{"formula": "LiTaO2", "sg": "P63/mmc", "xc": "DFT-r2SCAN", "E_form [eV atom⁻¹]": -2.53}
{"formula": "tetragonal As3 Si1 Ti2", "sg": "P-4m2, tetragonal", "xc": "DFT-r2SCAN", "E_form [eV atom⁻¹]": -0.67}